## RhSiTe3 in R-3
r2SCAN+rVV10 and r2SCAN results
Fröhlich α (electrons): 0.037
polaron binding energy E_pol (electron): 0.63 meV
polaron effective mass m*p (electron): 0.30 m_0
Fröhlich polaron coupling constant for holes: 0.093
binding energy of the hole polaron: 1.6 meV
polaron mass for holes: 1.5 m_0

## Al3BC3 in P63/mmc
r²SCAN results
Fröhlich α (electrons): 1.04
polaron binding energy E_pol (electron): 77 meV
polaron effective mass m*p (electron): 0.82 m_0
Fröhlich polaron coupling constant for holes: 1.37
binding energy of the hole polaron: 103 meV
polaron mass for holes: 2.0 m_0

## Y2Ag2Se3S in Cm
r²SCAN results
Fröhlich α (electrons): 1.01
polaron binding energy E_pol (electron): 30 meV
polaron effective mass m*p (electron): 0.48 m_0
Fröhlich polaron coupling constant for holes: 1.19
binding energy of the hole polaron: 35 meV
polaron mass for holes: 0.70 m_0

## γ-Ca2SiO4 in Pnma
r²SCAN results
Fröhlich α (electrons): 2.50
polaron binding energy E_pol (electron): 174 meV
polaron effective mass m*p (electron): 0.97 m_0
Fröhlich polaron coupling constant for holes: 7.60
mean LO phonon frequency ωLO: 67 meV